DFT results

orthorhombic Al2 Cu1 N4 P1 (Pmn2$_1$) | AFQMC on cohesion (with the RPA's size correction) | auxiliary-field QMC cohesive energy E$_{coh}$: 5.22 eV atom⁻¹ | fraction of the cohesive energy due to electron correlation: 42 %
zinc-blende MgS | DFT (r2SCAN) | calculated density: 2.06 g cm⁻³ | E$_{compound}$ − E$_{competing}$ phases: 31 meV/atom | E$_{coh}$ per atom: 3.98 eV atom⁻¹ [lab value: MgS (Fm-3m): cohesive energy = 185 kcal/mol (six-coordinate structure); MgS (cubic, Fm-3m): density = 2.68 g/cm³ (298 K)]
tetragonal Ge2 Mn1 O6 (P4$_2$/mnm) | a test of r2SCAN's magnetic order (no splitting calculated) (remark: not an altermagnet) | HSE06-calculated average altermagnetic (AM) splitting of opposite-spin bands: 0.000 eV
AgOF (P-1) | derived from spin-polarised G0W0@HSE06 | G₀W₀ quasiparticle gap opening relative to HSE06: 1.20 eV
tetragonal Br1 H1 O1 Sn1 (P4$_2$/nmc) | r2SCAN+rVV10 | formation energy per atom: -1.05 eV atom⁻¹
Al6C3N2 (R-3m) | DFT (r2SCAN) | calculated density: 3.15 g cm⁻³ | E$_{coh}$ per atom: 5.58 eV atom⁻¹ [lab value: density = 3.076 g/cm³ (X-ray density, X-ray diffraction)]
tetragonal Pd$_3$V$_2$O$_{10}$ (palladium vanadium oxide) (P4$_2$/mnm) | r2SCAN+rVV10 | formation energy per atom: -1.40 eV atom⁻¹
triclinic Co1 Cu2 O5 Sb1 (P$\bar{1}$) | r2SCAN+U+rVV10 | formation energy per atom: -1.15 eV atom⁻¹
monoclinic B1 O3 Ti1 (C2/c) | r2SCAN+U | computed E$_g$^dir: 1.63 eV
monoclinic B1 Ba1 F5 (P2$_1$) | DFT (r2SCAN) | ion-clamped dielectric constant (r²SCAN): 2.15
full-Heusler Fe$_2$TiSb, (111) face | DFT (r2SCAN) | workfunction: 4.29 eV
triclinic AuCrF$_7$ (gold chromium fluoride) (P$\bar{1}$) | r2SCAN+U+rVV10 | volume per atom: 12.8 Å³ per atom
monoclinic N2 O3 Ti4 (C2/m) | DFT (r2SCAN) | computed energy band gap: 0.00 eV
rhombohedral C1 N3 Ta1 (R32) | r2SCAN+rVV10 | total magnetic moment per atom: 0.00 μB per atom
cubic NaCaAs (sodium calcium arsenide) (F$\bar{4}$3m) | hybrid DFT (HSE06) | lowest Γ-point optical vibrational wavenumber: 175 cm-1 | maximum zone-center phonon frequency without the nonanalytic correction: 194 cm-1
monoclinic CuMg$_3$Ni$_2$O$_6$ (copper magnesium nickel oxide) (Cm) | r2SCAN+U | computed E$_g$^dir: 1.13 eV
tetragonal intermetallic ScTaFe$_4$Al$_2$ (P4/mmm) | DFT (r2SCAN) | B$_0$: 120 GPa
trigonal UReO$_6$ (uranium rhenium oxide) (P$\bar{3}$) | r2SCAN+rVV10 | volume per atom: 14.1 Å³ per atom
orthorhombic TiNb$_2$S$_4$ (titanium niobium sulfide) (Pnnm) | DFT (PBEsol) | volume per atom: 16.7 Å³ per atom
monoclinic ZnScO$_2$ (zinc scandium oxide) (P2/m) | DFT (r2SCAN) | volume per atom: 15.3 Å³ per atom
tetragonal Li$_2$FeVO$_4$ (lithium iron vanadium oxide) (I$\bar{4}$m2) | r2SCAN+U | B$_0$: 138 GPa
tetragonal intermetallic FeGa$_2$Al (P4$_2$/mnm) | DFT (r2SCAN) | calculated density: 5.98 g cm⁻³ | E$_{compound}$ − E$_{competing}$ phases: 34 meV/atom | E$_{coh}$ per atom: 3.60 eV atom⁻¹
monoclinic Ti$_3$O$_5$ (titanium oxide) (Cc) | r2SCAN+U | shear modulus μ: 76 GPa | modulus of elasticity: 202 GPa
Ta2PtSn3 (P4/mmm) | DFT (r2SCAN) | formation energy per atom: 0.47 eV atom⁻¹